Computed values

| crystal | space group | system | functional | maximum first-shell bond length around nitrogen [Å] | mean transverse normal strain [%] |
|---|---|---|---|---|---|
| GeSn₂N₄ | P2₁/m | uniaxial strain ε = +1% along [001] | GGA-PBEsol | 2.065 | -0.339 |